Simulation summary

* substitutional Cl on the O site in amorphous In-Zn-O (In:Zn = 1:5), at an O site originally bonded to Zn at 1.94 Å, Zn at 1.94 Å, Zn at 2.03 Å, Zn at 2.14 Å, Fermi level at the conduction band minimum, against ½Cl2 and ½O2: HSE06 (relaxed in HSE06) (remark: a learned potential made the glass; not checked against measurements; one site in one model) defect formation energy E^f[X^q] for q = +1 0.82 eV
* gas-phase reaction InHI2 → InI2 + H: a collision-limit estimate on ωB97M-V//PBE0-D3(BJ) (remark: not checked against measurements) upper-bound log10 k(p→∞) at 200 °C, with k in s⁻¹ -13.2, upper-bound log10 k(p→∞) at 300 °C, with k in s⁻¹ -8.0, upper-bound log10 k(p→∞) at 400 °C, with k in s⁻¹ -4.4